DFT results

At the revPBE level, Zr10CrSb5 (space group I422) shows an electronic DOS in a window of about ±0.4 eV centered on the Fermi energy of 0.876 states/eV per atom.
According to r2SCAN meta-GGA, nickel (Ni) (spins alternating (001) planes) (remark: doubtful) has an electronic DOS in a window of about ±0.4 eV centered on the Fermi energy of 1.834 states/eV per atom.
According to rev-vdW-DF2, Al3B3N5Sb (space group P3m1) (remark: doubtful: the cells may differ in a second way, such as a distortion that only some of them made, so their differences needn't come from the stated change) has an electronic DOS in a window of about ±0.4 eV centered on the Fermi energy of 0.145 states/eV per atom.
According to DFT (PBEsol), Co2ZnO3 (space group C2/m) (spins ferromagnetic) has an electronic DOS in a window of about ±0.4 eV centered on the Fermi energy of 0.689 states/eV per atom, a spin polarization ratio near the Fermi energy of -83.55 % and a largest atomic spin magnetic moment of 2.526 Bohr magnetons.
At the AM05 level, NbCo (space group Pm-3m) (+1% uniaxial strain along [111], other dimensions held) shows an electronic DOS in a window of about ±0.4 eV centered on the Fermi energy of 1.265 states/eV per atom and a largest atomic spin magnetic moment of 1.045 Bohr magnetons.
According to MS2, La4Mn3FeSi4 (space group Pmm2) (remark: doubtful) has an electronic DOS in a window of about ±0.4 eV centered on the Fermi energy of 0.639 states/eV per atom, a spin polarization ratio near the Fermi energy of -38.32 % and a largest atomic spin magnetic moment of 2.681 Bohr magnetons.
According to PBE+D2, Mo3VSe8 (space group Pmm2) (+1.5% shear strain between [001] and [010]) has an electronic DOS in a window of about ±0.4 eV centered on the Fermi energy of 0.284 states/eV per atom.
According to GFN1-xTB (tight binding), W2TiMoSe8 (space group Pmm2) (remark: doubtful: it relaxed to a cell whose proportions differ from the given one's by over 8%) has an electronic DOS in a window of about ±0.4 eV centered on the Fermi energy of 0.405 states/eV per atom.
According to LDA (VWN), Zr6CN5 (space group C2/m) has an electronic DOS in a window of about ±0.4 eV centered on the Fermi energy of 0.299 states/eV per atom.
At the DFT (PBE) level, Pb3Ge7C2 (space group Cm) (on the lattice of Sn3Ge7C2) shows an electronic DOS in a window of about ±0.4 eV centered on the Fermi energy of 0.289 states/eV per atom.
According to PBE+D3(BJ), GaScBAs3 (space group P63mc) has an electronic DOS in a window of about ±0.4 eV centered on the Fermi energy of 0.465 states/eV per atom.
At the revPBE level, Au4CuAgSn6 (space group P3m1) (+1.5% uniaxial strain along [0001], other dimensions held) shows an electronic DOS in a window of about ±0.4 eV centered on the Fermi energy of 0.341 states/eV per atom.
According to DFT-LDA, WTaS2Te2 (space group Pm) has an electronic DOS in a window of about ±0.4 eV centered on the Fermi energy of 0.402 states/eV per atom.
According to DFT (PBE), Nb3WO8 (space group C2/m) (remark: doubtful: the average over energy may be far from the value at the Fermi level itself, and can even change the other way) has an electronic DOS in a window of about ±0.4 eV centered on the Fermi energy of 0.448 states/eV per atom.
At the DFT (PBE) level, AlB5N3P3 (space group Amm2) (at 6 GPa) (remark: doubtful) shows an electronic DOS in a window of about ±0.4 eV centered on the Fermi energy of 0.125 states/eV per atom.
According to DFT (PBEsol), Hg2Sb2Te5 (space group P-3m1) (P-3m1 order with 43% unlike pairs) has an electronic DOS in a window of about ±0.4 eV centered on the Fermi energy of 0.430 states/eV per atom and an energy relative to the P-3m1 ordering with 29% unlike pairs of 21.15 meV atom⁻¹.
At the DFT-LDA level, Pd3NiSi8 (space group Cmmm) shows an electronic DOS in a window of about ±0.4 eV centered on the Fermi energy of 0.318 states/eV per atom.
At the DFT (PBE) level, Fe3SSe2 (space group P-6m2) (-0.8% uniaxial strain along [1-100]) shows an electronic DOS in a window of about ±0.4 eV centered on the Fermi energy of 1.124 states/eV per atom, a spin polarization ratio near the Fermi energy of -41.65 %, a largest atomic spin magnetic moment of 2.649 Bohr magnetons, an elastic strain energy of 0.239 meV atom⁻¹ and a uniaxial stress (+ tensile, − compressive) of -0.604 GPa.
According to PBE+D3(BJ), Hf3V2S2Se8 (space group P3m1) has an electronic DOS in a window of about ±0.4 eV centered on the Fermi energy of 0.398 states/eV per atom, a spin polarization ratio near the Fermi energy of 61.52 % and a largest atomic spin magnetic moment of 1.249 Bohr magnetons.
According to DFT (PBEsol), MoFeNi2P2 (space group Amm2) (-1% biaxial strain in the (001) plane) has an electronic DOS in a window of about ±0.4 eV centered on the Fermi energy of 0.663 states/eV per atom, a spin polarization ratio near the Fermi energy of -29.97 %, a largest atomic spin magnetic moment of 1.695 Bohr magnetons, an elastic strain energy of 2.621 meV atom⁻¹ and an average in-plane normal stress (+ tensile, − compressive) of -3.547 GPa.
According to rev-vdW-DF2, TiPt4Te6Se4 (space group P3m1) (+2.4% biaxial strain in the (0001) plane, other dimensions held) (remark: doubtful) has an electronic DOS in a window of about ±0.4 eV centered on the Fermi energy of 0.399 states/eV per atom.
At the MS2 level, Cu2NiO3 (space group P4_2/mmc) (+2.4% uniaxial strain along [110], other dimensions held) shows an electronic DOS in a window of about ±0.4 eV centered on the Fermi energy of 0.625 states/eV per atom.
At the r2SCAN meta-GGA level, Ti2TaCo3 (space group Cm) (-2.4% uniaxial strain along [001]) shows an electronic DOS in a window of about ±0.4 eV centered on the Fermi energy of 0.871 states/eV per atom, an elastic strain energy of 2.212 meV atom⁻¹ and a uniaxial stress (+ tensile, − compressive) of -2.060 GPa.
At the RPBE level, Pd8GeSi3 (space group Pm) shows an electronic DOS in a window of about ±0.4 eV centered on the Fermi energy of 0.203 states/eV per atom.